{"formula": "beta-N₄Si₃", "case": "defect pair of an Al-on-Si substitution and a vacant N site, charge +1, spin 1/2, on the N site with 3 Si at a mean 1.73 Å, about Cs symmetry, nucleus: N with 2 Si at 1.72 Å and 1 Al at 1.77 Å, 3.21 Å from the atom with the most spin", "xc": "r²SCAN on HSE06 geometries", "remark": "this charge is never the stable one", "¹⁴N quadrupole coupling constant e²qQ/h [MHz]": -1.53, "atomic spin population (Voronoi partitioning) [electrons]": 0.021}
{"formula": "wurtzite GaN", "sg": "P63mc", "case": "Ga on N's site, charge 0, spin 1, about C3v symmetry, nucleus: N with 4 Ga at 1.92 to 1.97 Å, 3.39 Å from the atom with the most spin, mean of 3 alike", "xc": "hybrid DFT (HSE06)", "remark": "the sign means little, as η is near 1", "¹⁴N quadrupole coupling constant e²qQ/h [MHz]": 0.53, "asymmetry parameter η": 0.99}